Computed values

formula & space group & case & functional & remark & result \\
\hline
m-hafnium dioxide & - & indium–vacancy defect pair (InHf–VO), 3-coordinate O site, mean O–Hf bond length 2.08 Å, spin-only moments 0 μB (charge -1) and 1 μB (charge -2) & DFT (r2SCAN) & one charge would lose its carrier to a band; such barriers missed their lab check, and real ones can be far lower & classical electron capture barrier at charge -1 from the configuration coordinate diagram 0.22 eV \\
wurtzite GaN & P63mc & Sn on Ga's site next to a vacancy of N, net spin 1 μB at charge +1 and 0 μB at charge 0 & hybrid DFT (HSE06) & such barriers missed their lab check, and real ones can be far lower & classical electron capture barrier at charge +1 from the configuration coordinate diagram 0.00 eV; electron capture barrier from Marcus theory (initial charge state +1) 0.00 eV; classical barrier to hole trapping by the defect in charge state 0, from configuration-coordinate curves 1.55 eV; Marcus barrier height for hole trapping at the defect with charge 0 1.15 eV \\
beta-Si3N4 & P63/m & Si on N's site next to a vacancy of N, on the N site with 3 Si neighbours at a mean 1.73 Å and the N site with 3 Si neighbours at a mean 1.74 Å, net spin 1 μB at charge +1 and 0 μB at charge 0, in a metastable form at charge 0 & DD-r²SCAN & from an extrapolated curve; such barriers missed their lab check, and real ones can be far lower & classical barrier to hole trapping by the defect in charge state 0, from configuration-coordinate curves 0.87 eV \\
diamond cubic silicon & - & iron in an interstitial position (Feᵢ), total magnetic moment 3 μB for q = +1 and 2 μB for q = 0 & HISS & this level is far from its measurements; from an extrapolated curve; such barriers missed their lab check, and real ones can be far lower & classical barrier to hole trapping by the defect in charge state 0, from configuration-coordinate curves 2.48 eV \\
α-quartz silicon dioxide & - & phosphorus–vacancy defect pair (PSi–VO), spin-polarized, total moment 0 μB at charge state +1 and 1 μB at charge state 0, not the lowest-energy structure but a metastable one at charge state 0 & DFT (r2SCAN) & one vibration describes it poorly; such barriers missed their lab check, and real ones can be far lower & classical barrier to hole trapping by the defect in charge state 0, from configuration-coordinate curves 1.35 eV \\
monoclinic zirconium oxide & - & rhenium incorporated on the zirconium sublattice (ReZr), spin-polarized, total moment 0 μB at charge state -3 and 1 μB at charge state -4, not the lowest-energy structure but a metastable one at charge state -3 & DD-r²SCAN & one charge is never the lowest (negative U); a lower electronic state was found; such barriers missed their lab check, and real ones can be far lower & classical electron capture barrier at charge -3 from the configuration coordinate diagram 0.07 eV; electron capture barrier from Marcus theory (initial charge state -3) 0.07 eV \\
4H-SiC & P63mc & interstitial Mo, net spin 1 μB at charge +1 and 0 μB at charge 0 & DD-r²SCAN & such barriers missed their lab check, and real ones can be far lower & classical electron capture barrier at charge +1 from the configuration coordinate diagram 1.19 eV; electron capture barrier from Marcus theory (initial charge state +1) 0.65 eV; Marcus barrier height for hole trapping at the defect with charge 0 1.79 eV \\
monoclinic IGZO & P2/m & vacancy–hydrogen defect pair (Vac_O–Hᵢ), ordered-cation cell, O site, neighbours 1 Ga + 3 In, d_avg = 2.15 Å, M = 0 μB (q = +3), M = 1 μB (q = +2), metastable at q = +2 & hybrid DFT (HSE06) & one charge is never the lowest (negative U); the pair isn't bound at some charges; an unsure charge correction; such barriers missed their lab check, and real ones can be far lower & classical barrier to hole trapping by the defect in charge state +2, from configuration-coordinate curves 0.76 eV \\
α-aluminium oxide & R3̄c & cobalt in an interstitial position (Coᵢ), spin-polarized, total moment 2 μB at charge state +3 and 3 μB at charge state +2, not the lowest-energy structure but a metastable one at charge state +3 & HISS & a lower electronic state was found; such barriers missed their lab check, and real ones can be far lower & classical barrier to hole trapping by the defect in charge state +2, from configuration-coordinate curves 0.00 eV; Marcus barrier height for hole trapping at the defect with charge +2 0.00 eV \\
diamond-cubic germanium & Fd3̄m & vacancy–hydrogen defect pair (Vac_Ge–Hᵢ), total magnetic moment 1 μB for q = 0 and 0 μB for q = -1 & HISS & the spin is unsure; a lower electronic state was found; from an extrapolated curve; such barriers missed their lab check, and real ones can be far lower & classical barrier to hole trapping by the defect in charge state -1, from configuration-coordinate curves 0.08 eV \\